Calculated properties

Calculations on Ag₂GaBSSe₃ (P1, #1) (+2% (001) biaxial strain) with HSE06 yield a calculated lowest direct band-gap energy E_dir of 2.139 eV.
Calculations on KNaLiVS₄ (I-4, #82) with MVS yield a calculated lowest direct band-gap energy E_dir of 1.684 eV.